r²SCAN on HSE06 geometries run on wurtzite AlN (P63mc), S on N's site next to a vacancy of N, charge -1, spin 1/2, about C1 symmetry, nucleus: N with 4 Al at 1.84 to 1.93 Å, 4.37 Å from the atom with the most spin (remark: in a test radical the isotropic part was over 25% off the all-electron value) finished: isotropic ¹⁴N hfcc = 19.6 MHz, nitrogen-14 anisotropic hyperfine parameter (A∥ − a)/2 = 1.65 MHz
r²SCAN run on monoclinic HfO2 (P21/c), Ca on Hf's site next to S on O's site, in its lowest form at each charge (remark: not checked against measurements) finished: charge-state -2 relaxation volume, Fermi level pinned to the valence band edge = 11.8 Å³, ΔV_rel (q = -2, E_F = E_C) = 10.1 Å³, sensitivity of the defect formation energy to biaxial tensile strain in the (001) plane, charge state -2, electron chemical potential at the VBM = -471 meV/%, formation energy strain slope, uniaxial tension ∥ [100], q = -2, E_F − E_VBM = 0 = -128 meV/%
PBEsol (partly with r²SCAN force constants) + T-matrix run on zinc blende InAs, C_{As} center, defect charge of -1 (remark: not checked against measurements; the defect's scattering is probably a little low; a charged defect's resonance can depend on the cell's size; the host's gap nearly or wholly closes in this functional) finished: first (lowest) phonon-scattering resonance frequency, from phase shifts, whether sharp or broad = 2.2 THz
B3LYP-D4/C-PCM run on Sn(OH)3-OSn(OH)3 cluster model of SnO2 at the second transition state of tin–oxygen bond scission by HF2⁻ in aqueous medium, 6 further explicit waters, etchant at 1 mol/L, a path on which the metal first binds the new group; at this point: Sn-F forms finished: Sn(central)–O(leaving) bond length = 2.105 Å, imaginary frequency (absolute value) = 90 cm^-1, length of the partially formed Sn-F bond = 3.029 Å, angle between the forming bond and the leaving-group bond = 84 degrees
rev-vdW-DF2 run on Ga adatom on free-standing monolayer 2H-WSe2 (remark: not checked against measurements) finished: neutral-state formation energy with the Ga chemical potential set to elemental solid Ga = 1.67 eV
BEEF-vdW on rev-vdW-DF2 geometries run on bare TiN(100), ordered monolayer of the alkyne C20H38 (R-C≡CH → RCC* + ½ H2, R = octadecyl), 3.74 molecules per nm², 1 per cell (remark: this kind of calculation missed its lab check; such changes were mostly too negative) finished: ΔWF upon coating = 0.93 eV
LAK on r²SCAN geometries run on non-crystalline In-Zn oxide of metal composition In:Zn = 2:1, O atom (bonded to 4 In; 4.00 Å from the defect) at an O vacancy holding one H (charge +1; as H on metal; the missing O was bonded to 3 In and 1 Zn; nearest metals In at 2.3 Å, In at 2.4 Å, In at 2.4 Å, Zn at 2.7 Å and In at 2.9 Å) (remark: such values missed their lab check; a learned potential made the glass; the structure isn't a minimum in HSE06; includes a lasting rearrangement of the glass) finished: ¹⁷O NMR quadrupolar coupling parameter C_Q = -3.43 MHz
r²SCAN run on monoclinic ZrO2 (#14), monoclinic baddeleyite phase, a < b < c, β = 99°, [100] tension, all other stress components relaxed finished: deformation energy ΔE at 1% strain in tension = 0.8 meV/atom, deformation energy ΔE at 2.5% strain in tension = 5.1 meV/atom, deformation energy ΔE at 5% strain in tension = 20.9 meV/atom, deformation energy ΔE at 7.5% strain in tension = 46.8 meV/atom, deformation energy ΔE at 8.8% strain in tension = 63.3 meV/atom, deformation energy ΔE at 10% strain in tension = 81.8 meV/atom
BEEF-vdW on rev-vdW-DF2 geometries run on hydroxylated wurtzite ZnO(0001), with 5.6 bridging OH per nm², ordered monolayer of the aminosilane C8H21NSi (O-H* + R-SiMe2(NMe2) → O-SiMe2R* + HNMe2, R = butyl) (remark: this kind of calculation missed its lab check; the polar slab has an unscreened field) finished: most favorable packing density by energy per molecule (2.22 or 2.77) = 2.77 molecules/nm²
r²SCAN on HSE06 geometries run on α-Al2O3, Tc_{Al} center, charge 0, spin 1, about C1 symmetry, nucleus: Al with 6 O at 1.83 to 1.98 Å, 3.27 Å from the atom with the most spin (remark: the isotropic part lacks core polarization) finished: ²⁷Al isotropic hyperfine coupling constant = 7.83 MHz, b(²⁷Al) = (A_∥ − A_iso)/2 = 0.86 MHz
r²SCAN+rVV10 run on Y2Si2O7 (amorphous), one H2 molecule, most favorable site in one cell, center to nearest glass atom 2.49 Å before insertion, shortest contact after insertion 2.18 Å for H–O, no thermal motion (remark: a learned potential made the glass) finished: highest harmonic frequency of the guest (host atoms fixed) = 4250 cm^-1, 2nd highest harmonic vibrational wavenumber of the guest in the rigid glass = 490 cm^-1, 3rd highest guest harmonic frequency in the frozen-host approximation = 430 cm^-1, 4th highest harmonic vibrational wavenumber of the guest in the rigid glass = 420 cm^-1, 5th highest harmonic vibrational wavenumber of the guest in the rigid glass = 340 cm^-1, 6th highest harmonic vibrational wavenumber of the guest in the rigid glass = 160 cm^-1
r²SCAN+rVV10 run on AlN in the flat-layer P6_3/mmc-type hexagonal structure (planarity imposed), with Zn on 16.7% and Ti on 16.7% of cation sites, epitaxially strained to the (0001) plane of the wurtzite phase at +3% biaxial strain, single Al32Zn8Ti8N48 SQS finished: V/N_cation = 20.03 Å³, ratio of lattice constants c/a = 1.337, (σ_xx + σ_yy)/2 with z along the plane normal, tensile positive = -11.2 GPa
DFT-LDA run on perovskite-type CaTiO3 in which 1 Ca are replaced by La and 1 Ca by K, per 8 formula units, lowest arrangement found, stress-free, space group R3, pseudocubic axes a ≤ b ≤ c, single domain at 0 K and fixed strain (remark: the same calculation in r2SCAN+rVV10 missed its lab check; the perovskite cell's tilts and polarity may come from its cation order; the cell is polar, so this may be a frozen ferroelectric's response; r2SCAN+rVV10 overestimates undoped CaTiO3's permittivity) finished: lowest principal static dielectric constant = 52.1, intermediate principal static dielectric constant = 144, largest principal static dielectric constant = 144
RPBE ΔSCF on r²SCAN+rVV10 geometries run on pristine Ir(111), Co atom (bonded to N and 3 C) of intact adsorbed Co(CO)3(NO), θ = 0.98 nm⁻² (remark: not checked against measurements; at best metastable, as a reacted form is lower; less sure for a transition metal in a compound) finished: ΔBE(Co 2p3/2) vs. Co bonded to N and 3 C in Co(CO)3(NO)(g) (adsorbate-free surface work function added) = -3.12 eV
r²SCAN run on tetragonal SrTiO3 (I4/mcm), Al on Ti's site next to interstitial H, charge 0 (remark: such values missed their lab check, which had only other elements) finished: initial-state E_B(defective) − E_B(pristine) for Sr 3d, averaged over 2 atoms 2.8 Å from the defect center = -0.02 eV, initial-state ΔBE(Ti 2p) vs. defect-free crystal (single atom at r = 3.2 Å from defect center) = -0.17 eV, initial-state ΔBE(Sr 3d) vs. defect-free crystal (single atom at r = 4.2 Å from defect center) = -0.03 eV
transition-state theory on HSE06-D3(BJ)//r²SCAN+rVV10 with a ωB97M-V cluster correction run on amorphous SiO2 with 4.1 OH per nm², reaction O-H* + O-Pd(acac)* → (O)2Pd* + Hacac (later ligand exchange; following O-H* + Pd(acac)2 → O-Pd(acac)* + Hacac; the grafted Pd is bonded to one O and one OH of the surface), 1.45 nm² cell (remark: r2SCAN+rVV10 missed its lab check on barriers; may be largely strain; one patch of a glass that a learned potential made; the products lie above the transition state) finished: log₁₀ of the barrier-crossing rate constant (s⁻¹) starting from the initial state at 100 °C = -0.6, log₁₀ of the barrier-crossing rate constant (s⁻¹) starting from the initial state at 200 °C = 2.2, log₁₀ of the barrier-crossing rate constant (s⁻¹) starting from the initial state at 300 °C = 4.1, log₁₀ of the barrier-crossing rate constant (s⁻¹) starting from the initial state at 400 °C = 5.4